Crystal  System  Theory  Remark  ¹⁷O QCC (C_Q) [MHz]
glassy InGaZnO4  O atom (bonded to 2 In and 2 Ga; 2.66 Å from the defect) at interstitial H (charge -1; as H on metal; nearest metals Ga at 1.8 Å, In at 2.0 Å, Ga at 2.9 Å, In at 2.9 Å and In at 3.0 Å)  HSE06 on r2SCAN geometries  such values missed their lab check; a learned potential made the glass; usually not the lowest form at this charge  3.38